First-principles data

PtNi5Ga2 [I4/mmm], Al-on-Ga substitution, substitution level 1/8 | PBEsol+DMFT | largest persistent d-electron local moment in the paramagnet: 0.205 Bohr magnetons | largest instantaneous d-shell magnetic moment: 1.016 Bohr magnetons
Ni2AuZn(1 0 0) [Pmmn], d_slab = 10.6 Å | PBEsol+DMFT | largest persistent d-electron local moment in the paramagnet: 0.380 Bohr magnetons | largest instantaneous d-shell magnetic moment: 0.991 Bohr magnetons | mass enhancement m*/m: 2.084
V5S4 [I4/m] | PBEsol+DMFT | largest persistent d-electron local moment in the paramagnet: 0.234 Bohr magnetons | largest instantaneous d-shell magnetic moment: 1.855 Bohr magnetons | mass enhancement m*/m: 1.311
Zr4Co7Ge6 [Im-3m] | PBEsol+DMFT | largest persistent d-electron local moment in the paramagnet: 0.180 Bohr magnetons | largest instantaneous d-shell magnetic moment: 1.432 Bohr magnetons
Hf2ZrFe9 [R-3m] | PBEsol+DMFT | largest persistent d-electron local moment in the paramagnet: 1.068 Bohr magnetons | largest instantaneous d-shell magnetic moment: 2.036 Bohr magnetons
rhombohedral perovskite LaCuO3, As-on-Cu substitution, 25% As doping | PBEsol+DMFT | largest persistent d-electron local moment in the paramagnet: 0.535 Bohr magnetons | largest instantaneous d-shell magnetic moment: 0.974 Bohr magnetons
Sc2NiAl4Ge2(0 0 1) [I4/mmm], d_slab = 9.3 Å | PBEsol+DMFT | largest persistent d-electron local moment in the paramagnet: 0.024 Bohr magnetons | largest instantaneous d-shell magnetic moment: 0.941 Bohr magnetons | mass enhancement m*/m: 1.011
VFePtPd [I-4m2] | PBEsol+DMFT | largest persistent d-electron local moment in the paramagnet: 2.178 Bohr magnetons | largest instantaneous d-shell magnetic moment: 2.564 Bohr magnetons
RuIrCuAl [P4mm] | PBEsol+DMFT | largest persistent d-electron local moment in the paramagnet: 0.172 Bohr magnetons | largest instantaneous d-shell magnetic moment: 1.504 Bohr magnetons | mass enhancement m*/m: 1.098
Ti3Ga5 [Pmmm] | PBEsol+DMFT | largest persistent d-electron local moment in the paramagnet: 0.262 Bohr magnetons | largest instantaneous d-shell magnetic moment: 1.645 Bohr magnetons
VSe [Cmcm], Na-on-vanadium substitution, substitution level 1/16 | PBEsol+DMFT | largest persistent d-electron local moment in the paramagnet: 2.917 Bohr magnetons | largest instantaneous d-shell magnetic moment: 3.068 Bohr magnetons
Fe5Co3Pd2(1 0 1) [P4/mmm], d_slab = 5.4 Å | PBEsol+DMFT | largest persistent d-electron local moment in the paramagnet: 2.814 Bohr magnetons | largest instantaneous d-shell magnetic moment: 2.940 Bohr magnetons
V3Al [Pm-3n], As substituting for Al, 12.5% As | PBEsol+DMFT | largest persistent d-electron local moment in the paramagnet: 0.401 Bohr magnetons | largest instantaneous d-shell magnetic moment: 1.922 Bohr magnetons
Ag2TeSe4 [Pbam], vanadium-on-Te substitution, substitution level 1/4 | PBEsol+DMFT | largest persistent d-electron local moment in the paramagnet: 2.172 Bohr magnetons | largest instantaneous d-shell magnetic moment: 2.590 Bohr magnetons
β-NiAl, Cr-on-Ni substitution, 25% Cr doping | PBEsol+DMFT | largest persistent d-electron local moment in the paramagnet: 0.468 Bohr magnetons | largest instantaneous d-shell magnetic moment: 1.973 Bohr magnetons
MoSi2C3 [P6_3mc], N-on-C substitution (next to 3 Mo and 1 Si), substitution level 1/24 | PBEsol+DMFT | largest persistent d-electron local moment in the paramagnet: 0.188 Bohr magnetons | largest instantaneous d-shell magnetic moment: 1.772 Bohr magnetons